Computed values

- elementary step *CH2CO → *CH2C + *O on the Ni/Si-terminated (010) facet of NiSi in the cell setting with b < a < c: rev-vdW-DF2 (remark: not checked against measurements) reaction energy at infinite separation of the adsorbed species -0.83 eV